First-principles data

| Compound | Theory | Remark | cv (harmonic, 500 K) [J/g·K] | cv (harmonic, 600 K) [J/g·K] |
|---|---|---|---|---|
| melt-quenched amorphous Al-Sr-Hf-Si-O (cation ratio Al:Sr:Hf:Si = 64:22:7:7) | r²SCAN+rVV10 | a learned potential made the glass | 0.701 | 0.734 |
| melt-quenched amorphous C:H (8 at.% H, 2.359 g/cm3) | r²SCAN+rVV10 | a learned potential made the glass | 1.32 | 1.50 |